Calculated properties

crystal, method, ideal work of separation [J m⁻²], minimum interfacial distance [angstrom], interface dipole barrier [eV]
P21/c Ba2TiO4(10-1) on P21/m ZrSe3(001), r2SCAN+rVV10, 0.34, 3.16, -0.27